Simulation summary

[r2SCAN meta-GGA] monoclinic LuNaO2 in C2/m, monoclinic: hydrogenic donor binding energy = 34.37 meV, orbit radius of a donor electron in the hydrogenic model = 13.8 Å, effective static dielectric constant seen by a point charge = 15.0
[r2SCAN meta-GGA] bixbyite indium oxide in Ia-3, cubic: hydrogenic donor binding energy = 28.75 meV, orbit radius of a donor electron in the hydrogenic model = 23.6 Å, effective static dielectric constant seen by a point charge = 10.5
[r2SCAN meta-GGA] monoclinic ordered BaCd0.8Zn1.2O3 in C2/m, monoclinic: hydrogenic donor binding energy = 8.97 meV, orbit radius of a donor electron in the hydrogenic model = 32.5 Å, effective static dielectric constant seen by a point charge = 24.7
[r2SCAN meta-GGA] tetragonal Ga10Lu5O24Sc in I-4c2, tetragonal: hydrogenic donor binding energy = 29.23 meV, orbit radius of a donor electron in the hydrogenic model = 17.0 Å, effective static dielectric constant seen by a point charge = 14.4
[r2SCAN meta-GGA] monoclinic InNa4O8Y3 in C2, monoclinic: hydrogenic donor binding energy = 45.12 meV, orbit radius of a donor electron in the hydrogenic model = 11.2 Å, effective static dielectric constant seen by a point charge = 14.1
[r2SCAN meta-GGA] orthorhombic sodium magnesium hydride (NaMgH3) in Pnma, orthorhombic: hydrogenic donor binding energy = 70.02 meV, orbit radius of a donor electron in the hydrogenic model = 9.4 Å, effective static dielectric constant seen by a point charge = 10.9
[r2SCAN meta-GGA] δ-aluminum oxyhydroxide in Pmn21, orthorhombic: hydrogenic donor binding energy = 85.23 meV, orbit radius of a donor electron in the hydrogenic model = 9.2 Å, effective static dielectric constant seen by a point charge = 9.2
[r2SCAN meta-GGA] Pb6O(BO3)3Br in Pbcm: hydrogenic donor binding energy = 42.82 meV, orbit radius of a donor electron in the hydrogenic model = 9.2 Å, effective static dielectric constant seen by a point charge = 19.5